Calculated properties

## hydroxylated (101) face of α-cristobalite SiO2 with 4.9 OH nm⁻² present as single silanols, band of the O-H stretch of OH bonded to Si and Zr (one mode per cell) at the reacting site after the step Zr-O-H* + Hf(NMe2)4 → Zr-O-Hf(NMe2)3* + HNMe2 (earlier: ZrCl4 binds at O-H and loses Cl as HCl, then H2O replaces the grafted group's Cl with OH, releasing HCl (three times)), slab model with a cell area of 1.6 nm²
r²SCAN+rVV10 results
remark: the product may have lower forms
avg. bond length (stretching bonds): 0.973 Å
Cartesian force constant of the bonded pair projected onto the bond axis: 44.8 eV/Å²